{"compound": "AgSn4", "space_group": "Ccce", "method": "r2SCAN", "density [g/cm³]": 7.54, "energy above competing phases [meV/atom]": 150, "cohesive energy [eV/atom]": 3.03, "states at Fermi level [per eV per atom]": 0.45}